crystal & space group & functional & absorption of a small sphere in water (400 to 700 nm) [μm²/μm³] & absorption of a small sphere in water (700 to 1350 nm) [μm²/μm³] \\
\hline
Li2BaMg2Si2 & R-3m & r2SCAN meta-GGA & 9.9 & 2.9 \\